ωB97M-V/C-PCM//B3LYP-D4 with no outer waters and a literature proton hydration energy predicts that the aqueous half-reaction [TiCl(OH)3(H2O)2] + e⁻ ⇌ [TiCl(OH)3(H2O)2]⁻ (remark: the same calculation in ωB97M-V/SMD missed its lab check) has a standard reduction potential vs SHE of -0.68 V.

ωB97M-V/SMD//B3LYP-D4 with 12 explicit outer waters gives the one-electron reduction of the dication [Cu(C$_{7}$H$_{6}$N$_{2}$)(H$_{2}$O)$_{5}$]²⁺ in water, yielding the monocation [Cu(C$_{7}$H$_{6}$N$_{2}$)(H$_{2}$O)$_{2}$]⁺ plus 3 free H$_{2}$O (ligand, in any protonation state: benzimidazole) (remark: the method's mean absolute error on like measurements is 0.19 V) a standard reduction potential vs SHE of 0.16 V.

PBE0-D3(BJ)/SMD//B3LYP-D4 with no outer waters gives the aqueous half-reaction [TiOF2(OH)2]²⁻ + H2O + H⁺ + e⁻ ⇌ [TiF2(OH)3(H2O)]²⁻ (remark: the same calculation in ωB97M-V/SMD missed its lab check; the method's mean absolute error on like measurements is 0.38 V) a standard reduction potential vs SHE of -1.01 V.

DLPNO-CCSD(T)/CBS//B3LYP-D4 plus ωB97M-V/SMD solvation with no outer waters gives the aqueous [GeCl(OH)$_{4}$]⁻/[GeCl(OH)$_{2}$]⁻ redox couple (reduction consumes 2 H⁺ and 2 e⁻ and releases 2 H$_{2}$O) (remark: the same calculation in ωB97M-V/SMD missed its lab check; the method's mean absolute error on like measurements is 0.29 V) a standard reduction potential vs SHE of -0.06 V.

r2SCAN-D4/SMD//B3LYP-D4 with 12 explicit outer waters gives the one-electron reduction of [Cu(H$_{2}$P$_{2}$O$_{7}$)(H$_{2}$O)$_{5}$] in water, yielding [Cu(H$_{2}$P$_{2}$O$_{7}$)(H$_{2}$O)$_{2}$]⁻ plus 3 free H$_{2}$O (ligand, in any protonation state: pyrophosphate) (remark: the method's mean absolute error on like measurements is 0.30 V) a standard reduction potential vs SHE of -0.06 V.

ωB97M-V/SMD//B3LYP-D4 with 12 explicit outer waters plus a DLPNO-CCSD(T) correction found without them gives the half-cell reaction [AsO$_{2}$(HPO$_{4}$)(OH)]²⁻(aq) + 2 H⁺(aq) + 2 e⁻ ⇌ [As(PO$_{4}$)(OH)$_{2}$]²⁻(aq) + H$_{2}$O in water (ligand, in any protonation state: phosphate) (remark: the method's mean absolute error on like measurements is 0.08 V) a standard reduction potential vs SHE of 0.44 V.

LC-ωPBE-D3(BJ)/SMD//B3LYP-D4 with no outer waters gives the reduction of [WO$_{2}$Cl$_{2}$(OH)$_{2}$]²⁻ by e⁻ and H⁺ to [WOCl$_{2}$(OH)$_{3}$]²⁻ in water (remark: the same calculation in ωB97M-V/SMD missed its lab check; the method's mean absolute error on like measurements is 0.44 V) a standard reduction potential vs SHE of -0.36 V.